Calculated properties

1. Rb2MnW3O12 in R-3m, No. 166: DFT-r2SCAN largest spin moment on one atom 2.780 μB
2. HfTi6C7 in R-3m, No. 166, at 12 GPa: MACE-MPA-0 (machine-learned potential) volume 10.1 Å³ per atom
3. W2S3Te in Imm2, +1% uniaxial strain along [100]: PBE+D3(BJ) volume 19.5 Å³ per atom
4. Bi2FeGaO6 in R3, No. 146: DFT-PBE (remark: doubtful) computed band gap 0.82 eV
5. TiPtSe4 in P2/m, No. 10, on the lattice of TiPtS4: PBE+D3(BJ) (remark: doubtful) density of states within about 0.2 eV of the Fermi level 0.271 states/eV per atom
6. La2YAl3O9 in Cmmm, No. 65, +2.4% biaxial strain in the (001) plane: HSE06@PBE computed smallest direct gap 4.970 eV
7. NaYSeTe in R3m: WC (remark: doubtful: it includes the strain energy of another functional's geometry) energy of formation -1.51 eV per atom
8. In2Te3, sheet, on the lattice of Sb2Te3: DFT-PBEsol (remark: doubtful) density of states within about 0.2 eV of the Fermi level 0.406 states/eV per atom